Computed values

r2SCAN+D3(BJ)-ATM predicts that the trigonal Rb2S4ScY (11-20) surface (#164) (3.9 Å thick layer) has an ionization energy of 5.38 eV.